First-principles data

CaNb4O11 (P6_322) by DFT-r2SCAN → optical permittivity ε_opt 5.51, ε_0 − ε_∞ 155, index of refraction (n) 2.35, birefringence magnitude 0.071, reflectance in the transparent region below the gap 0.162, electronic polarisability 29.6 Å³ per formula unit
Mn4P6ON12 (I-43m) by DFT-HSE06 → optical permittivity ε_opt 4.02, index of refraction (n) 2.00, birefringence magnitude 0.000, reflectance in the transparent region below the gap 0.112, electronic polarisability 32.3 Å³ per formula unit
BaAl4S7 (Pmn2_1) by DFT-r2SCAN → optical permittivity ε_opt 4.55, ε_0 − ε_∞ 8.25, index of refraction (n) 2.13, birefringence magnitude 0.005, reflectance in the transparent region below the gap 0.131, electronic polarisability 35.7 Å³ per formula unit
Hg3ZrSe2Cl6 (P2_1/c) by DFT-HSE06 → optical permittivity ε_opt 4.49, index of refraction (n) 2.12, birefringence magnitude 0.211, reflectance in the transparent region below the gap 0.129, electronic polarisability 41.5 Å³ per formula unit